Q: What does r2SCAN meta-GGA give for the (100) surface of Ba2SbSnP (P21/m) (7.4 Å film)?
A: The specific surface energy is 0.30 J m-2.

Task: estimate the r2SCAN meta-GGA result for a (11-20) slab of MgHfAs<sub>2</sub> (R-3m) (11.4 Å film).
Answer: specific surface energy 1.12 J m-2

Task: estimate the HSE06 hybrid DFT result for a (11-20) slab of Cs<sub>4</sub>ZnAs<sub>2</sub> (R-3m) (6.2 Å film).
Answer: specific surface energy 0.15 J m-2

Q: What does DFT (PBEsol) give for the (110) surface of HfPdAgAl (F-43m) (11.4 Å film)?
A: The specific surface energy is 1.59 J m-2.